DFT results

| compound | symmetry | case | functional | result |
|---|---|---|---|---|
| Zn3SeTe2 | I-4m2, #119 | uniaxial strain ∥ [001]: -1.2% | rev-vdW-DF2 | hole mass (harmonic mean over directions) 0.183 m_e |
| NaAg3I4 | P-43m, #215 | (001)-plane biaxial strain: +0.75% | GFN1-xTB (tight binding) | hole mass (harmonic mean over directions) 0.735 m_e; energy relative to the unstrained cell 0.313 meV/atom; mean in-plane stress, positive in tension 0.180 GPa |
| GeSi3O8 | C2/m | +0.5% biaxial strain in the (001) plane | PBEsol | hole mass (harmonic mean over directions) 1.252 m_e; energy relative to the unstrained cell 0.647 meV/atom; mean in-plane stress, positive in tension 2.622 GPa |
| InCu7O4 | C2/m, #12 | uniaxial strain ∥ [001]: -1% | LDA | hole mass (harmonic mean over directions) 1.409 m_e |